| Formula | Space group | Case | Theory | Remark | Highest Γ-point phonon frequency [cm^-1] |
|---|---|---|---|---|---|
| Lu3Ni2Rh | P4/mmm | - | vdW-DF2 | without LO-TO splitting | 139 |
| Mg3Ni2Rh | P4/mmm | - | MACE-MPA-0 (machine-learned potential) | without LO-TO splitting | 284 |
| AsF3 | Pna2_1 | P = 1.5 GPa | HSE06+D3(BJ) | without LO-TO splitting | 724 |
| HfZrTi2S8 | P3m1 | -2% uniaxial strain along [11-20] | rVV10 | without LO-TO splitting | 360 |